Simulation summary

We ran rev-vdW-DF2 on the band of the Si-H stretch of SiH bonded to Ge and two Si (one mode per cell) beside the reacting site before the step SiHCl3(g) → SiHCl2* + Cl* (at two bonded surface atoms (bare Ge and bare Ge)) on otherwise H-terminated Si(110) (simulation cell of 1.3 nm²) (remark: not checked against measurements) and found that its infrared intensity (per cell, field normal to the surface) is 10 km/mol.
We ran rev-vdW-DF2 on the band of the O-H stretch of weakly hydrogen-bonded OH bonded to Si (2 modes per cell) at the reacting site before the step O-HfCl3* + HCOOH → O-HfCl2(O2CH)* + HCl (earlier: HfCl4 binds at O-H and loses Cl as HCl) on α-cristobalite SiO2(101) surface with 4.9 single silanol groups per nm² (simulation cell of 1.6 nm²) (remark: not checked against measurements) and found that its infrared intensity (per cell, field normal to the surface) is 77 km/mol.
We ran PBEsol on the band of the Si-N stretch of NH2 bonded to Hf and Si (one mode per cell) at the reacting site before the step N-Hf(NH2)(NMe2)2* + NH3 → N-Hf(NH2)2(NMe2)* + HNMe2 (earlier: Hf(NMe2)4 binds at N-H and loses NMe2 as HNMe2, then NH3 replaces the grafted group's NMe2 with NH2, releasing HNMe2) on β-Si3N4(0001) covered with NH2 (6.0 nm⁻²) and NH (6.0 nm⁻²) (simulation cell of 1.5 nm²) (remark: not checked against measurements; rough, from few k-points) and found that its infrared intensity (per cell, summed over both in-plane directions) is 7.0 km/mol.
When the band of the N-C stretch of CH3 bonded to N (mixed with the C-C stretch of CH3 bonded to C; the 3rd highest in wavenumber of 3 such; 3 modes per cell) at the reacting site after the step Hf(NEtMe)4 → Hf(NEtMe)3* + NEtMe* on bare buckled-dimer Ge(100)-p(2×2) surface (simulation cell of 1.3 nm²) is calculated with PBEsol (remark: not checked against measurements; another conformer than in r2SCAN+rVV10; the product may have lower forms; rough, from few k-points), the infrared intensity (per cell, summed over both in-plane directions) is 240 km/mol.
We ran r2SCAN+rVV10 on the band of the bend of CH bonded to two C and Ru (mixed with the C-C stretch of CH bonded to two C and Ru; the 2nd highest in wavenumber of 7 such; 2 modes per cell) at the reacting site after the step C5H5* → C5H4* + H* (earlier: Cp is adsorbed alone) on clean Ru(0001) surface (simulation cell of 1.0 nm²) (remark: not checked against measurements; the product may have lower forms) and found that its infrared intensity (per cell, field normal to the surface) is 0.2 km/mol.
We ran rev-vdW-DF2 on the band of the Mo-C stretch of C bonded to three Mo and O (one mode per cell) at the reacting site after the step CoCp(CO)2 → Co(C5H5)(CO)* + CO* on bare Mo(110) (1.1 nm² cell) (remark: not checked against measurements; the product may have lower forms) and found that its infrared intensity (per cell, field normal to the surface) is 0.2 km/mol.
When the band of the bend of CH bonded to two C (the 5th highest in wavenumber of 9 such; 2 modes per cell) at the reacting site after the step O-H* + SiPh(OMe)3 → O-SiPh(OMe)2* + MeOH on hydroxylated α-Al2O3(0001), with 15.3 bridging OH per nm² (1.4 nm² cell) is calculated with PBEsol (remark: not checked against measurements; the product may have lower forms), the infrared intensity (per cell, field normal to the surface) is 12 km/mol.
When the band of the O-H stretch of OH bonded to Ga (one mode per cell) at the reacting site before the step O-SiH2(NEt2)* + H2O → O-SiH2(OH)* + HNEt2 (earlier: SiH2(NEt2)2 binds at O-H and loses NEt2 as HNEt2) on OH-terminated amorphous InGaZnO4 (6.9 OH nm⁻²) (simulation cell of 1.2 nm²) is calculated with rev-vdW-DF2 (remark: not checked against measurements; one small patch, and a learned potential made the glass), the infrared intensity (per cell, field normal to the surface) is 1.8 km/mol.
We ran rev-vdW-DF2 on the band of the O-H stretch of hydrogen-bonded OH bonded to two Hf (the 3rd highest in wavenumber of 3 such; one mode per cell) at the reacting site after the step O-H* + TiCl4 → O-TiCl3* + HCl on HfO2(-111) (monoclinic, hydroxylated, terminal OH 2.3/nm², bridging OH 2.3/nm²) (simulation cell of 1.3 nm²) (remark: not checked against measurements; the product may have lower forms) and found that its infrared intensity (per cell, field normal to the surface) is 25 km/mol.